First-principles data

DFT (PBEsol) run on Co3In2O8 in C2/m finished: ΔHf = -1.29 eV per atom
r2SCAN meta-GGA run on Sc4PdTe in Pnma finished: ΔHf = -0.78 eV per atom
r2SCAN meta-GGA run on BiCuOS in P4/nmm finished: ΔHf = -0.76 eV per atom
HSE06 hybrid DFT run on CaGeO3 in I4_1/a finished: ΔHf = -2.39 eV per atom; vs measured: CaGeO3 (triclinic, P-1): formation enthalpy = -1285.3 kJ/mol (298 K)
r2SCAN+rVV10 run on HgCd2Se2S in Cmc2_1 finished: ΔHf = -0.56 eV per atom
r2SCAN+rVV10 run on SrPd6Ga4 in P-6m2 finished: ΔHf = -0.74 eV per atom
r2SCANh run on Sc18Mo2TeO36 in P-3 finished: ΔHf = -3.46 eV per atom
r2SCAN meta-GGA run on Co4MnS8 in C2/m finished: ΔHf = -0.53 eV per atom
r2SCAN+rVV10 run on Y2CuGe in Amm2 finished: ΔHf = -0.67 eV per atom
HSEsol run on Bi8MoAs7S24 in P1 finished: ΔHf = -0.24 eV per atom
HSE06 hybrid DFT run on Ag8MnGa7O16 in C2/m finished: ΔHf = -1.27 eV per atom
r2SCAN+rVV10 run on AgCd2AlTe4 in I-4 finished: ΔHf = -0.45 eV per atom
r2SCAN+rVV10 run on PbSnTe2 in R-3m finished: ΔHf = -0.38 eV per atom
HSE06 hybrid DFT run on Ti(SO3)2 in Pa-3, no spin finished: ΔHf = -1.78 eV per atom
r2SCAN meta-GGA run on MgHfN2 in I4_1/amd finished: ΔHf = -1.68 eV per atom
DFT (PBEsol) run on Sc3SnB in Pm-3m finished: ΔHf = -0.64 eV per atom